DFT (PBEsol) gives the V_Li⁰ defect (site 2 of 2) in NaLi2InF6 (#146) (periodic cell with 40 atoms) a net spin moment of the cell of 1 μB and a largest spin moment on one atom of 0.074 μB.

DFT-LDA predicts that the Mg_Fe defect in Rb3FeO3 (#12) (1 out of 6) has a net spin moment of the cell of 4 μB and a largest spin moment on one atom of 3.777 μB.

DFT (PBEsol) predicts that Ir substituting for Al in zinc-blende AlP (F-43m) (1 in 27) (remark: doubtful) has a net spin moment of the cell of 0.248 μB and a largest spin moment on one atom of 0.064 μB.

hybrid DFT (HSE06) predicts that the Co_Mg⁰ defect in MgCo (#227) (periodic cell with 24 atoms) has a net spin moment of the cell of 24.95 μB and a largest spin moment on one atom of 2.179 μB.

DFT (PBEsol) predicts that the Ge_In defect in CuAu-ordered CuInS2 (#115) (1 out of 8) (remark: doubtful) has a net spin moment of the cell of 0.077 μB and a largest spin moment on one atom of 0.010 μB.

optB88-vdW predicts that the Zn_Mg defect in Rb2MgMnF6 (#123) (1 out of 4) (remark: not the ground state) has a net spin moment of the cell of 20 μB and a largest spin moment on one atom of 4.593 μB.

r²SCAN+D3(BJ) predicts that the Sc_Ta defect in TaNb2MoS8 (#187) (1 out of 4) (remark: doubtful) has a net spin moment of the cell of 6.906 μB.

DFT-LDA gives the Mg_Li defect in K5LiSb2 (#166) (1 out of 4) (remark: doubtful) a net spin moment of the cell of 0.000 μB and a largest spin moment on one atom of 0.000 μB.